First-principles data

When Ba4SrTe5 (I4/mmm, #139) is calculated with r2SCAN and r2SCAN+rVV10, the max. polar LO freq. is 151 cm⁻¹.